DFT results

When Cs2FeCuH6 (#164) is calculated with DFT-r2SCAN, the hole effective mass along c is 2.5 m₀.

We ran r2SCAN+U on LaCr4Am3O12 (#6) and found that its Cr–O nearest-neighbor distance is 1.97 Å, its Am–O nearest-neighbor distance is 2.36 Å and its La–O nearest-neighbor distance is 2.40 Å.